Computed values

1. gas-phase reaction B(NEtMe)3 → B(NEtMe)2 + NEtMe: PBE0-D3(BJ) (remark: not checked against measurements) bond dissociation enthalpy at 298 K 432.2 kJ/mol, reaction entropy at 298 K and 1 bar 224 J/(mol K)
2. gas-phase reaction SnCl(OiPr)3 → Sn(OiPr)3 + Cl: PBE0-D3(BJ) bond dissociation enthalpy at 298 K 364.3 kJ/mol, reaction entropy at 298 K and 1 bar 129 J/(mol K)
3. gas-phase reaction WO2H2 → WO2H + H: r²SCAN-D4//PBE0-D3(BJ) (remark: not checked against measurements) bond dissociation enthalpy at 298 K 332.6 kJ/mol
4. gas-phase reaction Pt(allyl)2 → Pt(allyl) + allyl: ωB97M-V//PBE0-D3(BJ) (remark: not checked against measurements) bond dissociation enthalpy at 298 K 396.4 kJ/mol, Gibbs energy of reaction at 298 K and 1 bar 331 kJ/mol, Gibbs energy of reaction at 500 K and 1 bar 287 kJ/mol, Gibbs energy of reaction at 700 K and 1 bar 243 kJ/mol
5. gas-phase reaction Ru(dmp)2 → Ru(dmp) + dmp, dmp: 3-dimethylaminopropyl: ωB97M(2)//PBE0-D3(BJ) (remark: not checked against measurements; far from the other functionals; a ground state's spin is unsure) bond dissociation enthalpy at 298 K 413.3 kJ/mol
6. gas-phase reaction AlMe2(CF3) → AlMe2 + CF3: PBE0-D3(BJ) (remark: not checked against measurements) bond dissociation enthalpy at 298 K 320.9 kJ/mol, reaction entropy at 298 K and 1 bar 154 J/(mol K)
7. the gas-phase reaction Cu(C5Me5)2 → Cu(C5Me5) + C5Me5: ωB97M-V//PBE0-D3(BJ) (remark: not checked against measurements; the functionals disagree widely) bond dissociation enthalpy at 298 K 201.9 kJ/mol, Gibbs energy of reaction at 298 K and 1 bar 148 kJ/mol, Gibbs energy of reaction at 500 K and 1 bar 108 kJ/mol, Gibbs energy of reaction at 700 K and 1 bar 67 kJ/mol
8. gas-phase reaction HfCpF3 → HfCpF2 + F: ωB97M-V//PBE0-D3(BJ) (remark: not checked against measurements) bond dissociation enthalpy at 298 K 650.8 kJ/mol, Gibbs energy of reaction at 298 K and 1 bar 601 kJ/mol, Gibbs energy of reaction at 500 K and 1 bar 568 kJ/mol, Gibbs energy of reaction at 700 K and 1 bar 535 kJ/mol
9. gas-phase reaction HfI(OMe)3 → HfI(OMe)2 + OMe: ωB97M-V//PBE0-D3(BJ) (remark: not checked against measurements) bond dissociation enthalpy at 298 K 492.9 kJ/mol, Gibbs energy of reaction at 298 K and 1 bar 440 kJ/mol, Gibbs energy of reaction at 500 K and 1 bar 401 kJ/mol, Gibbs energy of reaction at 700 K and 1 bar 362 kJ/mol
10. gas-phase reaction Hf(NMe2)2(OH)2 → Hf(NMe2)(OH)2 + NMe2: CCSD(T)//PBE0-D3(BJ) (remark: not checked against measurements) bond dissociation enthalpy at 298 K 380.6 kJ/mol
11. gas-phase reaction Ta(NtBu)(OtBu)3 → Ta(NtBu)(OtBu)2 + OtBu: ωB97M(2)//PBE0-D3(BJ) (remark: not checked against measurements) bond dissociation enthalpy at 298 K 492.9 kJ/mol
12. gas-phase reaction SiMe2F2 → SiMe2F + F: ωB97M(2)//PBE0-D3(BJ) bond dissociation enthalpy at 298 K 679.4 kJ/mol
13. gas-phase reaction SiF4(NHMe2) → SiF4 + HNMe2: r²SCAN-D4//PBE0-D3(BJ) (remark: not checked against measurements) bond dissociation enthalpy at 298 K 56.9 kJ/mol
14. gas-phase reaction ZnMe(nBu) → ZnMe + nBu: r²SCAN-D4//PBE0-D3(BJ) (remark: the same calculation in ωB97M-V missed its lab check) bond dissociation enthalpy at 298 K 263.3 kJ/mol
15. gas-phase reaction Nb(NH2)5 → Nb(NH2)4 + NH2: ωB97M(2)//PBE0-D3(BJ) (remark: not checked against measurements) bond dissociation enthalpy at 298 K 281.9 kJ/mol
16. gas-phase reaction BMe2(NHMe) → BMe2 + NHMe: ωB97M(2)//PBE0-D3(BJ) (remark: not checked against measurements) bond dissociation enthalpy at 298 K 551.8 kJ/mol
17. gas-phase reaction SiFCl3 → SiFCl2 + Cl: PBE0-D3(BJ) bond dissociation enthalpy at 298 K 456.5 kJ/mol, reaction entropy at 298 K and 1 bar 151 J/(mol K)
18. gas-phase reaction Mo(OH)4 → Mo(OH)3 + OH: ωB97M(2)//PBE0-D3(BJ) (remark: not checked against measurements) bond dissociation enthalpy at 298 K 354.3 kJ/mol
19. gas-phase reaction MgI2 → MgI + I: r²SCAN-D4//PBE0-D3(BJ) (remark: not checked against measurements) bond dissociation enthalpy at 298 K 318.9 kJ/mol
20. gas-phase reaction GaMe2(nPr) → GaMe2 + nPr: ωB97M(2)//PBE0-D3(BJ) (remark: not checked against measurements) bond dissociation enthalpy at 298 K 305.8 kJ/mol
21. gas-phase reaction MnCp(CO)2(PMe3) → MnCp(CO)2 + PMe3: ωB97M(2)//PBE0-D3(BJ) (remark: this method missed its lab check; far from the other functionals; a ground state's spin is unsure) bond dissociation enthalpy at 298 K 326.5 kJ/mol
22. gas-phase reaction AlCl3(CO) → AlCl3 + CO: r²SCAN-D4//PBE0-D3(BJ) (remark: this method missed its lab check) bond dissociation enthalpy at 298 K 56.9 kJ/mol
23. gas-phase reaction BMe(OMe)2 → BMe(OMe) + OMe: PBE0-D3(BJ) (remark: not checked against measurements) bond dissociation enthalpy at 298 K 533.4 kJ/mol, reaction entropy at 298 K and 1 bar 180 J/(mol K)
24. gas-phase reaction In(tBu)Cl2 → InCl2 + tBu: PBE0-D3(BJ) (remark: not checked against measurements) bond dissociation enthalpy at 298 K 202.5 kJ/mol, reaction entropy at 298 K and 1 bar 182 J/(mol K)